First-principles data

[HSE06 hybrid DFT] SrMnAsF [P4/nmm]: birefringence at 248 nm on HSE06's bands = 0.384, refractive index at 248 nm on HSE06's bands = 2.17
[HSE06 hybrid DFT] tetragonal AgCuHgSiS₄ [I4̄]: birefringence at 248 nm on HSE06's bands = 0.325, refractive index at 248 nm on HSE06's bands = 2.95
[HSE06 hybrid DFT] Ga2GeTe [I-42d]: birefringence at 248 nm on HSE06's bands = 0.182, refractive index at 248 nm on HSE06's bands = 2.50